Calculated properties

With r2SCAN+U, we obtain for Ba$_2$LaFe$_3$O$_8$ (P4/mmm, no. 123) a magnetic moment of 0.00 Bohr magnetons per atom.
Calculations on ZrNiP (P-6m2, no. 187) with r²SCAN yield a L* of 71, an a* of 0.00, a b* of -1 and a CIELAB chroma C* of 1.